We ran LDA on an antiparallel bilayer of PtS2 in AbC AcB stacking (under a vertical pressure of 4 GPa, sites lettered from the bottom, anions in capitals) (remark: not checked against measurements) and found that its VB edge position relative to E_vac on the upper side is -5.613 eV and its conduction band minimum relative to the top vacuum level is -4.838 eV.

When the surface reaction CH₂CHCHC_ads → CHCHCHC_ads + H_ads on RhAl(110), Al/Rh termination is calculated with optB88-vdW//rev-vdW-DF2 (remark: not checked against measurements), the ΔE_r (each adsorbed species calculated separately) is 0.07 eV.

We ran r²SCAN+rVV10//rev-vdW-DF2 on the reaction Al(dmap)Cl* → Al(dmap)* + Cl* on Al/Ni-terminated NiAl(110) (dmap: 1-dimethylamino-2-propoxide) (remark: the same calculation in rev-vdW-DF2 missed its lab check; the top lies below the separated reactants or products) and found that its barrier height from the adsorbed reactant to the transition state is 0.76 eV.

When the reaction Si-O + HF → Si-F + H-O of one molecule with one Si-O bond in organosilicate glass (SiCOH) with 25% of its bridges as Si-CH₂-Si (Si₃₂C₁₆O₄₈H₃₂ model) (at one Si–O–Si linkage of 138°, 1.63 Å breaking bond selected for a low-energy saddle point, target Si bonded to 3 O and 1 C, leaving O to 2 Si) is calculated with r²SCAN+rVV10 (remark: the glass is a bond-switching model), the calculated Γ-point band gap of the cell before the molecule is introduced is 5.43 eV, the calculated E_g(Γ) of the cell in the reactant complex is 5.42 eV and the calculated Γ–Γ gap of the periodic cell in the product configuration is 5.41 eV.

We ran r2SCAN on the Zr_{Ga} defect in wurtzite GaN (P6₃mc, #186) and found that its Q_Bader(Zr), q = +1 is 2.32 e.

We ran PBE0-D3(BJ)//ωB97X-D3(BJ) on electron-impact dissociative attachment of CFCl₂I gas forming CCl₂I and F⁻ (remark: not checked against measurements) and found that its thermochemical reaction threshold ΔE(0 K) is 1.02 eV.

We ran r²SCAN+rVV10//rev-vdW-DF2 on Mo(PF₃)₆/β-Mo₂N(001) (mixed Mo/N termination) (remark: the same calculation in rev-vdW-DF2 missed its lab check on binding energies) and found that its harmonic-oscillator adsorption free energy at 10 Pa, 200 °C is 0.52 eV, its harmonic-oscillator adsorption free energy at 10 Pa, 300 °C is 0.80 eV and its harmonic-oscillator adsorption free energy at 10 Pa, 400 °C is 1.09 eV.

We ran LAK on r²SCAN geometries on an O atom (bonded to 1 In, 2 Ga and 1 Zn; 2.67 Å from the defect) at an O vacancy (charge +2; the missing O was bonded to 2 In, 1 Ga and 1 Zn; nearest metals In at 2.3 Å, Zn at 2.5 Å, In at 3.0 Å, Ga at 3.3 Å and Ga at 3.4 Å) in amorphous phase of InGaZnO₄ (270 K/ps quench) (remark: such values missed their lab check; a learned potential made the glass; includes a lasting rearrangement of the glass) and found that its ¹⁷O quadrupolar coupling constant C_Q is 1.15 MHz.

We ran PBEsol ΔSCF on r²SCAN geometries on a Mo atom (bonded to 11 Mo at 2.52 to 3.18 Å; bonded to the added Mo; in the electrode's outer plane) at Mo on Al's site (1.9 Å into the amorphous Al2O3 from the electrode's outer plane) in a stack of amorphous Al2O3 between Mo(110) electrodes with 6.2 more O per nm² (remark: atoms' shifts narrowly missed their lab check; one small model of the interface; the stack has a lower, rebuilt form; includes a wider rearrangement of the stack) and found that its BE(Mo 3d5/2) from the Fermi level after calibration against a single measured line is 227.81 eV, its Mo 3d CLS vs. the average BE in the defect-free electrode interior is -0.31 eV, its Mo 3d core-level shift in the initial-state approximation, relative to the average for atoms inside the electrode in the absence of the defect is -0.40 eV and its screening contribution to the Mo 3d binding-energy shift, referenced to the average inside the electrode of the defect-free stack is 0.09 eV.

When the isolated neutral Cd–Hg diatomic system (spin treatment: unrestricted, state: lowest found) is calculated with scalar-relativistic r²SCAN, the net unpaired electron count at an internuclear distance of 2.6 Å is 0.00, the net unpaired electron count at an internuclear distance of 2.8 Å is 0.00 and the net unpaired electron count at an internuclear distance of 3 Å is 0.00.

We ran PBEsol with spin–orbit coupling + Boltzmann transport on bcc W(100) with one surface W vacancy per cell (surface cell area 161 Å²) (remark: the same calculation in r2SCAN missed its lab check; the bare face reconstructs in this cell) and found that its fraction of drift momentum lost in surface scattering, 1 - p (0 if specular) is 0.619, its thickness-normalized surface resistivity contribution, Δρ·t per surface, thick film is 12.51 μΩ cm nm, its per-defect diffuse scattering cross section is 31.4 Å² and its resistivity-thickness product increment from surface defects, per unit areal density (1 nm⁻²), referenced to the clean surface is 6.34 μΩ cm nm.

When a WS₂/CuInP₂Se₆ heterostructure (monolayer on polar monolayer) (2×2 WS₂ on the Cu side of a 1×1 polar layer strained to match, P toward WS₂) is calculated with r²SCAN+rVV10 (remark: not checked against measurements), the calculated bandgap is 1.57 eV.

We ran r²SCAN+rVV10 on Hf₀.₇₅Zr₀.₂₅O₂ (polar orthorhombic Pca2₁) doped with Ga on 6.25% of the cation sublattice and charge-balanced by vacancies on 1.56% of O sites (mechanically free, single Hf₂₃Zr₇Ga₂O₆₃ SQS, monodomain, long axis as 1, polarization as 3, sign of P taken from the fluorite reference) (remark: not checked against measurements) and found that its stress-form piezoelectric constant (e33) is -1.31 C/m², its stress-form piezoelectric constant (e31) is -1.74 C/m², its stress-form piezoelectric constant (e32) is -1.59 C/m², its stress-form piezoelectric constant (e15) is -0.30 C/m² and its stress-form piezoelectric constant (e24) is 0.78 C/m².

When B on In's site in zinc-blende InP (F-43m) (charge 0, Td symmetry, atom: the defect's B, with 4 P as neighbours) is calculated with r2SCAN, the highest local vibrational mode (LVM) frequency with only this atom allowed to move is 457 cm⁻¹, the middle principal Einstein frequency of the atom with the rest of the lattice held fixed is 457 cm⁻¹ and the ν̃_E (softest axis, all other atoms fixed) is 456 cm⁻¹.

We ran r²SCAN+rVV10 on nickel (111) surface, bare before adsorption, with 1.6 × 10¹⁴ S atoms/cm² adsorbed (0.62 nm² surface cell) (remark: its electronic state is in doubt) and found that its mean QTAIM charge of added sulfur bonded to 3 neighbouring Ni in an fcc hollow is -0.53 e and its average S-Ni bond length for added S at an fcc hollow site bonded to 3 Ni is 2.143 Å.

When C_Si near the interface of SiO₂ with the polar (0001) and (000-1) faces of 4H-SiC (in 4H-SiC at a depth of 6.4 Å from its C-face (0001̄) interface with SiO₂ (no. 2), 4 C in the site's first shell) is calculated with HSE06 (remark: one site in one model), the total spin magnetisation in charge state 0 is 0.00 Bohr magnetons, the nearest-neighbor distance of the C atom, to C, charge state 0 is 1.655 Å and the IAO-based partial atomic charge on C at total charge 0 is 0.10 e.